Computed values

polar o-phase (Pca21) ZrO₂ (011) film with 8 layers of metal ions and vacuum on both sides, polar axis c, with 1 NH3 taken up on each face per 38 Å² cell / r2SCAN+rVV10 (remark: not checked against measurements; includes the effect of the field from its faces' net charge; it may have no barrier to the lower form; only metastable) / excess stress per face along the cell's 5.27 Å edge (positive if tensile) -1.07 N/m / excess stress per face perpendicular to the cell's 5.27 Å edge (positive if tensile) 0.39 N/m / magnitude of the shear excess stress per face along the cell's 5.27 Å edge 0.10 N/m